Simulation summary

formula & space group & functional & result \\
\hline
L12 CoPt$_3$ & - & vdW-DF3-opt2 & bulk modulus 240 GPa \\
strontium digermanide & P$\bar{3}$m1 & optB86b-vdW & enthalpy of formation -0.56 eV per atom \\